DFT results

rhombohedral Fe4AlSi3 (R3, No. 146) was studied in DFT-r2SCAN, where its G equals 117 GPa and its modulus of elasticity equals 288 GPa.

Li6Ga5N7 (R3m) was studied in DFT-r2SCAN, where its G equals 101 GPa and its modulus of elasticity equals 242 GPa.

Within DFT-r2SCAN, tetragonal CaNbGa4S (P4/nmm, No. 129) is found to have a G of 34 GPa and a modulus of elasticity of 88 GPa.

Within DFT-r2SCAN, hexagonal TaNb2N3 (P-6m2, No. 187) is found to have a G of 238 GPa and a modulus of elasticity of 579 GPa.

Within DFT-r2SCAN, hexagonal NbNi3 (P6_3/mmc, No. 194) is found to have a G of 99 GPa and a modulus of elasticity of 261 GPa.

Within r2SCAN+rVV10, cubic Li2FeO4 (Fd-3m, No. 227) is found to have a G of 47 GPa and a modulus of elasticity of 119 GPa.

Within DFT-r2SCAN, hexagonal NaTaS2 (P-6m2, No. 187) is found to have a G of 51 GPa and a modulus of elasticity of 129 GPa.

Within DFT-r2SCAN, orthorhombic Ba3MoN4 (Pbca, No. 61) is found to have a G of 22 GPa and a modulus of elasticity of 56 GPa.

trigonal Pt8Hg (P-3m1, No. 164) was studied in DFT-r2SCAN, where its G equals 51.8 GPa and its modulus of elasticity equals 145 GPa.

Zn8In3Ga5O20 (P1) was studied in DFT-r2SCAN, where its G equals 53 GPa and its modulus of elasticity equals 145 GPa.

Within r2SCAN+rVV10, Mg3Mn(BF4)8 (P2/m) is found to have a G of 12 GPa and a modulus of elasticity of 29 GPa.

Within r2SCAN+rVV10, tetragonal In4GaAs5 (I-4, No. 82) is found to have a G of 32 GPa and a modulus of elasticity of 81 GPa.

Within DFT-r2SCAN, tetragonal Ba39RuO40 (P4/m, No. 83) is found to have a G of 34 GPa and a modulus of elasticity of 89 GPa.

Within r2SCAN+rVV10, triclinic MgHg10TcTe4S8 (P1, No. 1) is found to have a G of 12 GPa and a modulus of elasticity of 34 GPa.

orthorhombic CuZn2Ta2N5 (Cmc2_1, No. 36) was studied in DFT-r2SCAN, where its G equals 52 GPa and its modulus of elasticity equals 140 GPa.

Within DFT-r2SCAN, cubic SmPd2Pb (Fm-3m, No. 225) is found to have a G of 16 GPa and a modulus of elasticity of 46 GPa.

monoclinic Li4TlBiO6 (C2, No. 5) was studied in DFT-r2SCAN, where its G equals 40 GPa and its modulus of elasticity equals 105 GPa.

Within DFT-r2SCAN, CrB-type YCo is found to have a G of 31 GPa and a modulus of elasticity of 81 GPa.

Within DFT-PBEsol, tetragonal BaCa2NTe (P4/mmm, No. 123) is found to have a G of 29 GPa and a modulus of elasticity of 71 GPa.

monoclinic Ni2BeSi (P2_1, No. 4) was studied in DFT-r2SCAN, where its G equals 110 GPa and its modulus of elasticity equals 280 GPa.

Within r2SCAN+rVV10, cubic Lu4C3 (I-43d, No. 220) is found to have a G of 49 GPa and a modulus of elasticity of 127 GPa.

Within r2SCAN+rVV10, triclinic Pb7SnTe8 (P-1, No. 2) is found to have a G of 28 GPa and a modulus of elasticity of 69 GPa.

rhombohedral SrPd7ClF15 (R3, No. 146) was studied in DFT-r2SCAN, where its G equals 30 GPa and its modulus of elasticity equals 83 GPa.

realgar (As4S4) (P21/c) was studied in r2SCAN+rVV10, where its G equals 9 GPa and its modulus of elasticity equals 22 GPa.